Computed values

formula; case; method; remark; initial-state O 1s binding-energy shift (relative to its element's mean in the defect-free film) [eV]; initial-state O 1s binding-energy shift (relative to the same atom without the defect) [eV]
reduced-density amorphous InGaZnO4 (ρ = 5.24 g cm⁻³); "O atom (of a hydroxyl; neighbours Ga at 1.86 Å (which has 4 O), Zn at 1.92 Å (4 O); H at 0.982 Å; 0.98 Å from the defect) at interstitial H (charge +1; as a hydroxyl; nearest metals Ga at 2.4 Å, Zn at 2.4 Å, In at 3.1 Å, Ga at 3.3 Å and Ga at 3.3 Å)"; r2SCAN meta-GGA; "not checked against measurements; a learned potential made the glass; without the cell's charged background, about 0.2 eV higher per unit of positive charge; with the core hole its sign may differ"; 0.83; 1.17